Calculated properties

Crystal  Case  Theory  Remark  Result
amorphous In-Ga-Zn-O (In:Ga:Zn = 10:1:1)  O atom (bonded to 3 In and 1 Ga at 1.94 to 2.29 Å), sample 5, generated by quenching, no defect introduced  r2SCAN  such values missed their lab check; a learned potential made the glass  C_Q (e²qQ/h) of ¹⁷O 4.88 MHz; EFG tensor asymmetry 0.23
amorphous In-Ga-Zn oxide (In:Ga:Zn = 4:1:1)  O atom (bonded to 3 In at 2.11 to 2.15 Å), defect-free, quenched sample 7  HSE06 on r²SCAN geometries  such values missed their lab check; a learned potential made the glass  C_Q (e²qQ/h) of ¹⁷O 6.00 MHz